Computed values

bare Ru(0001) as against amorphous TiO2 with 4.1 × 10¹⁴ OH/cm², initial uptake of bis(ethylcyclopentadienyl)ruthenium after the inhibitor 3-hexyne (100 Pa; a full layer wherever it stays), 10 Pa precursor partial pressure | transition-state theory on optB88-vdW//r²SCAN+rVV10 (no better than guessing on published processes) (remark: r2SCAN+rVV10 missed its lab check on sticking probabilities; first steps on ideal surfaces, not a film's selectivity; one patch of a glass that a learned potential made; the limits are for a further step that takes 1 s or no time; this approach missed its lab check on selectivity; uptake on Ru(0001) is rough; uptake on TiO2 is rough) | lower limit of log10 of the uptake rate on Ru(0001) over that on TiO2 (150 °C): -17.2 | upper limit of log10 of the uptake rate on Ru(0001) over that on TiO2 (150 °C): -5.8